| Crystal | Symmetry | Case | Method | Remark | Result |
|---|---|---|---|---|---|
| Ru2Co3Ni | No. 156 | (11-20) facet, film thickness 3.9 Å | HSE06 | doubtful: the cells may be in different spin or electronic states, so their differences needn't come from the stated change | DOS within ~0.2 eV of EF 0.291 states/eV per atom; spin polarisation near the Fermi level 6.14 % |
| VNi2Al | Fm-3m | (110) surface, 8.1 Å film | r2SCAN | - | DOS within ~0.2 eV of EF 0.922 states/eV per atom |
| HfZrCTe | No. 164 | (11-20) facet, film thickness 7.0 Å | r2SCAN | - | DOS within ~0.2 eV of EF 0.564 states/eV per atom |
| Pd7CuAs2 | No. 139 | (100) facet, film thickness 4.0 Å | PBEsol | doubtful | DOS within ~0.2 eV of EF 0.423 states/eV per atom |
| YRh2B2C | No. 139 | (100) facet, film thickness 9.4 Å | LDA | - | DOS within ~0.2 eV of EF 0.315 states/eV per atom |
| titanium monofluoride | No. 166 | - | rVV10 | - | DOS within ~0.2 eV of EF 0.367 states/eV per atom; Fermi velocity averaged over the Fermi surface 1.483 10⁵ m/s |
| SrLa2P | No. 160 | (11-20) facet, film thickness 6.1 Å | r2SCAN+rVV10+SOC | - | DOS within ~0.2 eV of EF 1.336 states/eV per atom |
| SrPdAuSn2 | P4/nmm | (100) surface, 9.3 Å film | PBEsol | - | DOS within ~0.2 eV of EF 0.541 states/eV per atom |
| Mg4Pt2GaSi | P-6m2 | (11-20) surface, 8.6 Å film | PBEsol | - | DOS within ~0.2 eV of EF 0.343 states/eV per atom |
| ZnIr2Sn2 | No. 164 | (11-20) facet, film thickness 8.7 Å | HSE06 | - | DOS within ~0.2 eV of EF 0.341 states/eV per atom |
| HfZrAg2 | P4mm | (110) surface, 12.1 Å film | r2SCAN | - | DOS within ~0.2 eV of EF 0.645 states/eV per atom |
| ScRuIn | No. 189 | (10-10) facet, film thickness 10.9 Å | HSE06 | - | DOS within ~0.2 eV of EF 0.527 states/eV per atom |